At the LAK on r2SCAN geometries level, a hydroxyl's O at interstitial H (charge +1) in amorphous-phase InGaZnO4 (remark: such values missed their lab check; a learned potential made the glass; some sites aren't minima in HSE06; some sites include a lasting rearrangement of the glass) shows a site-averaged magnitude of C_Q for ¹⁷O coordinated to 1 In and 2 Zn (11 sites) of 5.44 MHz.
At the HSE06 on r2SCAN geometries level, a hydroxyl's O at interstitial H (charge +1) in a-InGaZnO (In:Ga:Zn = 1:1:4) (remark: such values missed their lab check; a learned potential made the glass; some sites include a lasting rearrangement of the glass) shows a size of the quadrupole coupling C_Q of ¹⁷O (mean over the 3 sites where it's bonded to 3 Zn) of 4.99 MHz.
According to LAK on r2SCAN geometries, the O atom (of those within 4 Å) whose 1s level changes most at an O vacancy holding one H (charge +1) in a-InGaZnO (In:Ga:Zn = 2:3:1) (remark: such values missed their lab check; a learned potential made the glass; some sites include a lasting rearrangement of the glass) has a 6-site mean of the magnitude of C_Q = eQV_zz/h for O-17 of 5.06 MHz, a lower end of the range of ¹⁷O C_Q magnitudes across 6 sites of 4.42 MHz, a 6-site maximum of the magnitude of C_Q = eQV_zz/h for O-17 of 5.61 MHz and a 1σ dispersion in the magnitude of C_Q (e²qQ/h) for ¹⁷O over 6 sites of 0.40 MHz.